DFT results

## P_Se defect in a free-standing 2H-WSe2 monolayer
dielectric-dependent range-separated hybrid r²SCAN results
most stable charge state for EF at midgap: -1 e
q_max (stable charge states): 0.00 e
minimum stable charge state: -1 e

## an O vacancy in amorphous In-Ga-Zn oxide (In:Ga:Zn = 2:1:3), 162-atom sample no. 7, Fermi level at the conduction band minimum, against ½O2
HSE06 (relaxed in HSE06) results
remark: a learned potential made the glass; not checked against measurements
formation plus migration energy for long-range diffusion, from the lowest-energy site, charge state +2: 3.70 eV

## In2O3 in the amorphous phase, O atom (bonded to 4 In; 3.97 Å from the defect) at an O vacancy holding two H (charge 0; as two H on metals; the missing O was bonded to 4 In; nearest metals In at 1.8 Å, In at 2.4 Å, In at 2.5 Å, In at 3.1 Å and In at 3.7 Å)
LAK on r²SCAN geometries results
remark: such values missed their lab check; a learned potential made the glass
¹⁷O quadrupolar coupling constant C_Q: 1.46 MHz

## wurtzite cadmium(II) selenide [P6_3mc], carbon substitutional on selenium
DD-RSH-CAM results
remark: spin-orbit coupling matters here, and is left out
(+3/+2) level relative to the valence band maximum: 0.30 eV
(+3/+2) level's depth below the conduction band minimum: 1.80 eV
(+2/0) level relative to the valence band maximum: 0.73 eV
(+2/0) level's depth below the conduction band minimum: 1.37 eV
(0/-1) level relative to the valence band maximum: 1.13 eV
(0/-1) level's depth below the conduction band minimum: 0.97 eV

## ruthenium thermal ALD on the Ru(0001) surface by alternating RuCl4 and O2 pulses, doses: 10 Pa for 2 s then 100 Pa for 10 s, with 5 s purges
a mean-field microkinetic model on rev-vdW-DF2 (worse than guessing on published processes) results
remark: this model missed its lab check; no growth of Ru, with solid RuO2 favoured; that may be false, as this functional puts deposition too far uphill
net GPC (Ru, 100 °C): 0.00 atoms/nm²
net GPC (Ru, 200 °C): 0.00 atoms/nm²
net GPC (Ru, 300 °C): 0.00 atoms/nm²

## gas-phase ion-pair formation e⁻ + BMe2(OCH2CF3) → BMe(OCH2CF3)⁺ + CH3⁻ + e⁻
r²SCAN-D4//ωB97X-D3(BJ) results
remark: not checked against measurements
minimum energy thermochemically required for the reaction at 0 K: 10.46 eV

## gas-phase negative ion formation via e⁻ + SiHFClBr → SiHClBr + F⁻
PBE0-D3(BJ)//ωB97X-D3(BJ) results
remark: not checked against measurements
minimum energy thermochemically required for the reaction at 0 K: 3.08 eV

## CH3CCH adsorbed on Si-terminated NiSi2(111)
detailed balance with unit sticking on rev-vdW-DF2 results
remark: this method missed its lab check on binding energies
log₁₀ of the desorption rate coefficient in s⁻¹ at 200 °C: -0.7
log₁₀ of the desorption rate coefficient in s⁻¹ at 300 °C: 2.5
log₁₀ of the desorption rate coefficient in s⁻¹ at 400 °C: 4.7

## WH2F3⁻ + F dissociation channel of electron attachment to an isolated WH2F4 molecule
CCSD(T)//ωB97X-D3(BJ) results
remark: not checked against measurements; a ground state's spin is unsure
minimum energy thermochemically required for the reaction at 0 K: 2.55 eV

## fluorinated monoclinic HfO2(001), with 7.6 bridging F per nm², recoil ejection of F from the surface, kick 25° from the outward normal at a random open azimuth to the F atom, which has 2 F-Hf bonds to the surface and is outermost, 1.06 nm² cell at 0 K
r2SCAN results
remark: not checked against measurements
energy required to fully detach neutral F without re-optimisation of any atomic positions: 7.33 eV

## gas-phase reaction AlI3 + HF → AlFI2 + HI
r²SCAN-D4//PBE0-D3(BJ) results
remark: not checked against measurements; the saddle lies below the separated products; the reactants first form a complex; the barrier from the reactants' complex may be much higher
enthalpy of activation, ΔH‡, at T = 298 K for a single step, with separated reactants as the zero of enthalpy: -45.3 kJ/mol

## Mg and Ge co-doped wurtzite GaN (12.5% and 12.5% of cation sites, respectively), stress-free, one quasi-random Ga36Mg6Ge6N48 cell, single domain
PBEsol results
remark: not checked against measurements
elastic constant C11: 316 GPa
elastic constant C12: 120 GPa
elastic constant C13: 90 GPa
elastic constant C33: 338 GPa
elastic constant C44: 85 GPa